{"formula": "Au3Cu5Sn8", "sg": "#6", "xc": "DFT (PBEsol)", "density of states within about 0.4 eV of the Fermi level [states/eV per atom]": 0.324}
{"formula": "Zr4CN3", "sg": "#47", "case": "3 GPa", "xc": "DFT (PBE)", "density of states within about 0.4 eV of the Fermi level [states/eV per atom]": 0.289}
{"formula": "CuSn2Zn3O6", "sg": "#25", "case": "6 GPa", "xc": "vdW-DF", "density of states within about 0.4 eV of the Fermi level [states/eV per atom]": 0.177}
{"formula": "CoMnV2O7", "sg": "#5", "xc": "rev-vdW-DF2", "density of states within about 0.4 eV of the Fermi level [states/eV per atom]": 0.479, "spin polarisation near the Fermi level [%]": -40.16, "largest spin moment on one atom [μB]": 4.041}
{"formula": "Mo4AlC3", "sg": "#194", "xc": "DFT-LDA", "density of states within about 0.4 eV of the Fermi level [states/eV per atom]": 0.678}
{"formula": "SnSi5C4Ge2", "sg": "P3m1", "case": "+1.5% biaxial strain in the (10-10) plane", "xc": "DFT (PBE)", "density of states within about 0.4 eV of the Fermi level [states/eV per atom]": 0.175, "mean in-plane stress, positive in tension [GPa]": 4.051}
{"formula": "VTi3O8", "sg": "#21", "case": "lattice parameters set to NbTi3O8 values", "xc": "DFT (PBE)", "remark": "doubtful", "density of states within about 0.4 eV of the Fermi level [states/eV per atom]": 0.284, "spin polarisation near the Fermi level [%]": 93.65}
{"formula": "Nb2CN", "sg": "P4/mmm", "xc": "PW91", "remark": "doubtful", "density of states within about 0.4 eV of the Fermi level [states/eV per atom]": 0.479}
{"formula": "Hf3Nb3CrN7", "sg": "Cm", "case": "-0.75% biaxial strain in the (010) plane", "xc": "DFT-LDA", "density of states within about 0.4 eV of the Fermi level [states/eV per atom]": 0.324, "energy relative to the unstrained cell [meV/atom]": 2.139, "mean in-plane stress, positive in tension [GPa]": -4.239}
{"formula": "Co3Ni3P2As4", "sg": "#8", "xc": "DFT (PBEsol)", "density of states within about 0.4 eV of the Fermi level [states/eV per atom]": 0.464}
{"formula": "ZrTa5C6", "sg": "#10", "case": "-1% (001) biaxial strain", "xc": "DFT (PBEsol)", "density of states within about 0.4 eV of the Fermi level [states/eV per atom]": 0.308, "energy relative to the unstrained cell [meV/atom]": 4.395, "mean in-plane stress, positive in tension [GPa]": -6.491}
{"formula": "NbSn2", "sg": "#70", "case": "+2.4% axial strain along [001] at fixed cross-section", "xc": "DFT-LDA", "density of states within about 0.4 eV of the Fermi level [states/eV per atom]": 0.545}